Computed values

Ti_i near the SiO₂/Si(001) interface in model 2, 1.0 Å into the Si from interface 1, bonded to 3 O + 1 Si at charge +2, bonded to 3 O + 1 Si at charge -1 | hybrid DFT (HSE06) (remark: one site in one model; this method missed its lab check) | 47Ti isotropic hyperfine interaction at the main spin-bearing atom, charge state -1 18.2 MHz